DFT results

When Ti on the Zr site in SiZrO4 (I-4m2, No. 119) (at a (001) biaxial strain of -3.6% (ordered structure's axes), site fraction 1/5) is calculated with WC (remark: doubtful: it includes the strain energy of another functional's geometry), the ΔE_sub is 0.4 eV.